DFT results

compound & symmetry & case & method & result \\
\hline
Chevrel-phase Mo6Se8Sr & - & phosphorus substitutional on selenium (3-fold site), site fraction 1/16 & PBEsol & substitution energy 1.1 eV \\
Ga3TaV4 & No. 71 & - & PET-OMat-S (machine-learned potential) & volume 15 Å³ per atom \\